Formula  System  Method  Remark  Result
amorphous Al2O3 with 7.2 OH per nm²  reaction C3H9OSi* + H2 → C3H10OSi + H* at a full inhibitor layer of chlorotrimethylsilane (bound by SiMe3Cl + H* → SiC3H9* + HCl; 2.7 per nm²), 1.11 nm² cell  r2SCAN+rVV10  one patch of a glass that a learned potential made; the slab has a lower form  transition-state Bader charge of the reacting Al atom 2.59 e; transition-state Bader charge of the reacting O atom -1.53 e
AlN(0001):H  reaction Ga(CH3)3(g) + H* → Ga(CH3)2* + CH4(g) (exchange with a surface group; the molecule's C atom bonds to the surface group's H atom, and the rest of the molecule stays on the surface) at a surface Al atom, H adatoms at 0.75 per surface atom, 1.00 nm² cell  r2SCAN+rVV10  other bonds change too  transition-state Bader charge of the reacting Al atom 2.16 e; transition-state Bader charge of the reacting H atom -0.23 e; transition-state Bader charge of the reacting Ga atom 1.36 e; transition-state Bader charge of the reacting C atom -0.37 e
amorphous SiO2 with 4.1 OH/nm²  reaction O-H* + (O)2Al(OiPr)* → (O)3Al* + iPrOH (later ligand exchange; following O-H* + AlMe2(OiPr) → O-AlMe(OiPr)* + CH4 and then O-H* + O-AlMe(OiPr)* → (O)2Al(OiPr)* + CH4; the grafted Al is bonded to two O, one OH and one Si of the surface), 1.45 nm² surface cell  r2SCAN+rVV10  one patch of a glass that a learned potential made  transition-state Bader charge of the reacting Al atom 2.58 e